First-principles data

According to r2SCAN, MnNi4Sn in C2/m (remark: metallic, and in good metals electrons carry most of the heat) has a K/G of 2.48, a longitudinal sound velocity of 5.33 km s⁻¹, a transverse speed of sound of 2.73 km s⁻¹, a Debye-averaged speed of sound of 3.06 km s⁻¹, a Debye temperature θD of 393 K and a minimum lattice contribution to the thermal conductivity of 1.1 W m⁻¹ K⁻¹.